Computed values

| formula | space group | case | method | result |
|---|---|---|---|---|
| SrLa2GeO6 | No. 63 | non-spin-polarized | r2SCAN+U | crystallographic density D_x 5.57 g/cc |
| Cs2PtF6 | No. 164 | - | r²SCAN | crystallographic density D_x 5.67 g/cc; E_compound − E_competing phases -70 meV/atom; atomisation energy per atom 3.77 eV/atom |
| AgCo2O4 | No. 8 | - | r2SCAN+U | crystallographic density D_x 5.86 g/cc |
| Ti3Co3GaGe2 | No. 189 | - | r²SCAN | crystallographic density D_x 7.16 g/cc; E_compound − E_competing phases 30 meV/atom; atomisation energy per atom 4.85 eV/atom; total DOS at the Fermi energy 0.20 per eV per atom |